Calculated properties

clinopyroxene calcium magnesium disilicate, +2% (001) biaxial strain by rigid-ion Morse (force field) → energy relative to the unstrained cell 4.984 meV/atom, mean in-plane stress, positive in tension 3.378 GPa
ordered Hg0.5Zn0.5Se (space group P6_3mc) by GGA-PBEsol → lattice constant a 4.152 Å, lattice constant c 13.70 Å, density 6.883 g/cm³, mean distance to the nearest neighbour 2.499 Å
Hf3SnO8 (space group Amm2) by r²SCAN (remark: doubtful) → hole mass (harmonic mean over directions) 1.531 m_e
NaCrP2S7 (space group C2) by PET-OMat-S (machine-learned potential) → volume 26 Å³/atom
ZrNbAg2 (space group Amm2), keeping the ZrNbCu2 lattice by r²SCAN → density of states within about 0.2 eV of the Fermi level 0.879 states/eV per atom, mean Fermi velocity 2.312 10⁵ m/s
AuTe2I (space group Pmma), uniaxial strain ∥ [001]: +1.5%, transverse dimensions constant by GGA-PBE → energy relative to the unstrained cell 1.025 meV/atom, uniaxial stress, positive in tension 0.671 GPa
SrMgF4 (strontium magnesium tetrafluoride) (space group Cmc2_1), -1% (001) biaxial strain by GGA-PBE (remark: doubtful) → hole mass (harmonic mean over directions) 7.135 m_e
InGaSSe (space group P-6m2), -1% uniaxial strain along [1-100] by PBE+D3(BJ) → energy relative to the unstrained cell 0.606 meV/atom, uniaxial stress, positive in tension -0.724 GPa